We ran r2SCAN and PBEsol+U on CuAl2Cr3Se8 (space group R3m) and found that its frequency ω of the strongest infrared-active mode is 308 1/cm, its intensity of the strongest IR band is 1057 km/mol, its infrared intensity sum is 3627 km/mol and its maximum polar-mode LO frequency ωLO is 371 1/cm.
We ran DFT-r2SCAN on Ba3Ga2O6 (space group I4/mmm) and found that its frequency ω of the strongest infrared-active mode is 225 1/cm, its intensity of the strongest IR band is 4922 km/mol, its infrared intensity sum is 7770 km/mol and its maximum polar-mode LO frequency ωLO is 636 1/cm.
We ran DFT-r2SCAN on CaAl2Si2O8 (space group P-3c1) and found that its frequency ω of the strongest infrared-active mode is 895 1/cm, its intensity of the strongest IR band is 2917 km/mol, its infrared intensity sum is 8871 km/mol and its maximum polar-mode LO frequency ωLO is 1275 1/cm.
We ran r2SCAN+rVV10 and r2SCAN on In3AsTeSe2 (space group Cm) and found that its frequency ω of the strongest infrared-active mode is 155 1/cm, its intensity of the strongest IR band is 216 km/mol, its infrared intensity sum is 1216 km/mol and its maximum polar-mode LO frequency ωLO is 247 1/cm.
We ran DFT-r2SCAN on Ba3Sn2O7 (space group I4/mmm) and found that its frequency ω of the strongest infrared-active mode is 255 1/cm, its intensity of the strongest IR band is 2838 km/mol, its infrared intensity sum is 9065 km/mol and its maximum polar-mode LO frequency ωLO is 687 1/cm.
When Na2UO4 (space group Pbam) is calculated with DFT-r2SCAN, the frequency ω of the strongest infrared-active mode is 383 1/cm, the intensity of the strongest IR band is 1432 km/mol, the infrared intensity sum is 4390 km/mol and the maximum polar-mode LO frequency ωLO is 795 1/cm.
We ran DFT-r2SCAN on BaCaPb (space group Pnma) and found that its frequency ω of the strongest infrared-active mode is 65 1/cm, its intensity of the strongest IR band is 114 km/mol, its infrared intensity sum is 525 km/mol and its maximum polar-mode LO frequency ωLO is 165 1/cm.
When orthorhombic perovskite GdGaO3 is calculated with DFT-PBEsol, the frequency ω of the strongest infrared-active mode is 296 1/cm, the intensity of the strongest IR band is 967 km/mol, the infrared intensity sum is 4138 km/mol and the maximum polar-mode LO frequency ωLO is 623 1/cm.
We ran r2SCAN+U and HSE06 on YMnAlO5 (space group Pbam) and found that its frequency ω of the strongest infrared-active mode is 510 1/cm, its intensity of the strongest IR band is 1459 km/mol, its infrared intensity sum is 7160 km/mol and its maximum polar-mode LO frequency ωLO is 840 1/cm.
When SrSc2O4 (space group Pnma) is calculated with DFT-r2SCAN, the frequency ω of the strongest infrared-active mode is 292 1/cm, the intensity of the strongest IR band is 2357 km/mol, the infrared intensity sum is 6837 km/mol and the maximum polar-mode LO frequency ωLO is 668 1/cm.
When SrYCuSe3 (space group Cmcm) is calculated with DFT-r2SCAN, the frequency ω of the strongest infrared-active mode is 152 1/cm, the intensity of the strongest IR band is 391 km/mol, the infrared intensity sum is 1393 km/mol and the maximum polar-mode LO frequency ωLO is 230 1/cm.
We ran r2SCAN and HSE06 on Gd2O2Se (space group P-3m1) and found that its frequency ω of the strongest infrared-active mode is 331 1/cm, its intensity of the strongest IR band is 2048 km/mol, its infrared intensity sum is 3656 km/mol and its maximum polar-mode LO frequency ωLO is 551 1/cm.